Calculated properties

Q: What does HSE06 on r2SCAN geometries give for an In atom (bonded to 5 O at 2.05 to 2.30 Å) in amorphous InGaZnO4 of low density (5.24 g/cm³) (defect-free, quenched sample 2) (remark: such values missed their lab check, which had only other elements; a learned potential made the glass)?
A: The quadrupole coupling C_Q of ¹¹⁵In is 267 MHz.

Q: What does RPBE-D3//r2SCAN+rVV10 give for the HCOOH adsorption complex on OH-covered amorphous SiO2, with 4.1 OH groups/nm² (intact molecule, surface coverage 0.69 nm^-2) (remark: the same calculation in r2SCAN+rVV10 missed its lab check; one small patch, and a learned potential made the glass; the surface is metastable, as it has a lower form)?
A: The adsorption energy (negative if bound) is -0.77 eV.

Q: What does r2SCAN+rVV10 give for the band of the O-H stretch of OH bonded to two Al (the higher in wavenumber of 2 such; 2 modes per cell) at the reacting site before the step O-H* + Hf(MeCp)2Me(OMe) → O-Hf(MeCp)2(OMe)* + CH4 on hydroxylated α-Al2O3(0001), with 15.3 bridging OH per nm² (1.4 nm² cell) (remark: not checked against measurements)?
A: The infrared intensity (per cell, field normal to the surface) is 25 km/mol.

Q: What does HSE06 on r2SCAN geometries give for an O atom (bonded to 2 In and 2 Zn; 3.16 Å from the defect) at an O vacancy holding one H (charge +1; as H on metal; the missing O was bonded to 3 In and 1 Zn; nearest metals In at 1.9 Å, In at 2.5 Å, In at 2.5 Å, Zn at 2.6 Å and In at 3.3 Å) in a-In–Ga–Zn–O with cation ratio In:Ga:Zn = 5:1:3 (remark: such values missed their lab check; a learned potential made the glass; includes a lasting rearrangement of the glass)?
A: The quadrupole coupling C_Q of ¹⁷O is -1.98 MHz.